Calculated properties

formula & system & theory & remark & soft-mode frequency ωs in the a direction [cm-1] & soft-mode wavenumber along b [cm-1] & soft TO mode frequency for E ∥ c [cm-1] & soft-mode share of the a-axis lattice permittivity & fraction of the b-axis ionic permittivity due to the soft mode & fraction of the c-axis ionic permittivity due to the soft mode \\
\hline
perovskite SrTiO₃ with 1 Ga substituting for Ti and 1 H interstitial per 8 formula units & most stable configuration found, fully relaxed, P1 symmetry, pseudocubic a ≤ b ≤ c & PBEsol & the same calculation in r2SCAN+rVV10 missed its lab check; functionals disagree on whether it's polar; the cell is polar, so this may be a frozen ferroelectric's response; omits the quantum motion that keeps real SrTiO3 non-polar & 110 & 120 & 65 & 0.14 & 0.17 & 0.43 \\
rutile-phase TiO₂ containing 2 La in place of Ti and 1 vacant O site per 8 formula units & lowest-energy ordering identified, epitaxial (110) film strained biaxially by 0%, P1, parent rutile axes with a ≤ b & PBEsol & the same calculation in r2SCAN+rVV10 missed its lab check; the rutile cell is partly reconstructed; for one orientation of the dopants; r2SCAN+rVV10 missed a lab check of how strain shifts anatase's soft mode; undoped rutile TiO2 comes out much too soft & 180 & 226 & 119 & 0.12 & 0.12 & 0.11 \\
anatase TiO₂ co-doped with 1 Zn and 2 Ta on Ti sites per 8 formula units & lowest-energy configuration found, zero stress, space group Cm, ideal anatase axes with a ≤ b & r²SCAN+rVV10 & this method missed its lab check & 52 & 121 & 294 & 0.12 & 0.15 & 0.18 \\
rutile TiO₂ & (001) film coherently strained to MoO₂, space group I4̄, ideal rutile axes with a ≤ b & PBEsol & the same calculation in r2SCAN+rVV10 missed its lab check; r2SCAN+rVV10 missed a lab check of how strain shifts anatase's soft mode; undoped rutile TiO2 comes out much too soft & 134 & 134 & 195 & 0.48 & 0.48 & 0.60 \\
perovskite SrTiO3 with 3 Ba for Sr in 4 formula units & lowest arrangement found, (001) film at -3% biaxial strain, space group P4mm, pseudocubic axes a ≤ b & PBEsol & the same calculation in r2SCAN+rVV10 missed its lab check; for one orientation of the dopants; the cell is polar, so this may be a frozen ferroelectric's response; r2SCAN+rVV10 missed a lab check of how strain shifts anatase's soft mode; omits the quantum motion that keeps real SrTiO3 non-polar & 172 & 172 & 162 & 0.35 & 0.35 & 0.46 \\
rutile TiO2 with 1 La for Ti and 1 F for O in 16 formula units & lowest arrangement found, stress-free, space group Cm, the ideal rutile cell's axes a ≤ b & PBEsol & the same calculation in r2SCAN+rVV10 missed its lab check; the rutile cell is partly reconstructed; the rutile cell can't hold a distortion that may lower it; the cell is polar, so this may be a frozen ferroelectric's response; undoped rutile TiO2 comes out much too soft & 40 & 40 & 60 & 0.67 & 0.63 & 0.28 \\
Ba-substituted perovskite SrTiO₃ (1 Ba on Sr sites per 4 formula units) & (111) film clamped to the lattice of SrRuO3, space group Pm, pseudocubic axes a ≤ b ≤ c & LDA & the same calculation in r2SCAN+rVV10 missed its lab check; functionals disagree on how polar it is; for one orientation of the dopants; the cell is polar, so this may be a frozen ferroelectric's response; its symmetry isn't settled; r2SCAN+rVV10 missed a lab check of how strain shifts anatase's soft mode; omits the quantum motion that keeps real SrTiO3 non-polar & 36 & 66 & 66 & 0.98 & 0.54 & 0.54 \\
rutile TiO₂ codoped with 1 Ba_Ti and 2 F_O per 16 f.u. & lowest-energy arrangement identified, zero stress, space group P1, ideal rutile cell setting with a ≤ b & LDA & the same calculation in r2SCAN+rVV10 missed its lab check; the rutile cell is partly reconstructed; the rutile cell can't hold a distortion that may lower it; the cell is polar, so this may be a frozen ferroelectric's response; undoped rutile TiO2 comes out much too soft & 153 & 66 & 66 & 0.13 & 0.11 & 0.39 \\
Zr-substituted perovskite SrTiO₃ (1 Zr on Ti sites per 4 formula units) & (001) film commensurately strained to SrMoO₃, P1 symmetry, pseudocubic coordinates with a ≤ b & LDA & the same calculation in r2SCAN+rVV10 missed its lab check; for one orientation of the dopants; the cell is polar, so this may be a frozen ferroelectric's response; r2SCAN+rVV10 missed a lab check of how strain shifts anatase's soft mode; omits the quantum motion that keeps real SrTiO3 non-polar & 91 & 33 & 156 & 0.14 & 0.13 & 0.16 \\
perovskite phase of CaZrO₃ & biaxially strained (001) film, ε = -2%, space group P21/m, pseudo-cubic frame with a ≤ b & r²SCAN+rVV10 & this method missed its lab check; r2SCAN+rVV10 missed a lab check of how strain shifts anatase's soft mode & 217 & 90 & 123 & 0.16 & 0.40 & 0.25 \\
Ruddlesden-Popper phase Sr₃Ti₂O₇ & (001) film clamped to the lattice of SrMoO3, space group Cmc21, the ideal Ruddlesden-Popper cell's axes a ≤ b & LDA & the same calculation in r2SCAN+rVV10 missed its lab check; functionals give different space groups; the cell is polar, so this may be a frozen ferroelectric's response; r2SCAN+rVV10 missed a lab check of how strain shifts anatase's soft mode & 82 & 82 & 201 & 0.36 & 0.36 & 0.26 \\
rutile TiO₂:Ga (3 Ga_Ti + 1 Ga_i per 16 f.u.) & lowest-energy arrangement identified, zero stress, space group P1, ideal rutile cell setting with a ≤ b & LDA & the same calculation in r2SCAN+rVV10 missed its lab check; the rutile cell can't hold a distortion that may lower it; undoped rutile TiO2 comes out much too soft & 222 & 199 & 262 & 0.28 & 0.27 & 0.18 \\